DFT results

[r2SCAN] HfNbMn2 (No. 123): R at λ = 450 nm = 63 %, R at λ = 550 nm = 65 %, R at λ = 633 nm = 62 %, R at λ = 650 nm = 61 %
[r2SCAN] Sc2Bi (No. 139): R at λ = 450 nm = 41 %, R at λ = 550 nm = 36 %, R at λ = 633 nm = 34 %, R at λ = 650 nm = 34 %
[r2SCAN] SrCaAg (No. 12): R at λ = 450 nm = 46 %, R at λ = 550 nm = 72 %, R at λ = 633 nm = 77 %, R at λ = 650 nm = 77 %
[r2SCAN] Hf3InB (No. 221): R at λ = 450 nm = 55 %, R at λ = 550 nm = 46 %, R at λ = 633 nm = 47 %, R at λ = 650 nm = 48 %